DFT-r2SCAN predicts that the (101) face of Fe5CoNi4 (#83) (8.9 Å thick) has a surface energy σ of 2.68 J/m2.
DFT-HSE06 gives the (101) face of Co5Si (#123) (5.0 Å thick) (remark: doubtful: it includes the strain energy of another functional's geometry) a surface energy σ of 1.81 J/m2.